Calculated properties

Calculations on CaZnTa$_{2}$N$_{2}$O$_{4}$ in I-42m with MACE-MPA-0+D3(BJ) (machine-learned potential) yield a frequency of the highest optical mode at Γ in the computed cell of 950.9 cm⁻¹.
With SOGGA, we obtain for Ag2SnSeSTe in Cc, No. 9 a frequency of the highest optical mode at Γ in the computed cell of 334.0 cm⁻¹.
With HSE06, we obtain for ZrSnO4 in C2/m a frequency of the highest optical mode at Γ in the computed cell of 862.9 cm⁻¹ and a ΔE$_{mix}$ vs. C2/m SnO$_{2}$ and C2/m ZrO$_{2}$ of -15.59 meV/atom.
Calculations on GaIn2BP4 in Pm with HSE06 yield a frequency of the highest optical mode at Γ in the computed cell of 673.8 cm⁻¹.
With MACE-MPA-0 (machine-learned potential), we obtain for CsZnAs in Cmcm a frequency of the highest optical mode at Γ in the computed cell of 194.6 cm⁻¹.
Calculations on ZnGa$_{2}$SiAs$_{3}$P in Cm with PBEsol yield a frequency of the highest optical mode at Γ in the computed cell of 439.3 cm⁻¹ and a ΔE$_{mix}$ vs. I-42m ZnGa$_{2}$SiAs$_{4}$ and I-42m ZnGa$_{2}$SiP$_{4}$ of 3.460 meV/atom.
With PBEsol+D3, we obtain for MgHgSe$_{2}$ in P-4m2 (remark: doubtful: it relaxed to a cell whose proportions differ from the given one's by over 8%) a frequency of the highest optical mode at Γ in the computed cell of 312.9 cm⁻¹.
Calculations on Hf$_{3}$TiIn in Imm2 with PET-OMAD-S (machine-learned potential) yield a frequency of the highest optical mode at Γ in the computed cell of 207.2 cm⁻¹ and a ΔE$_{mix}$ vs. Immm Ti$_{4}$In and Immm Hf$_{4}$In of 4.755 meV/atom.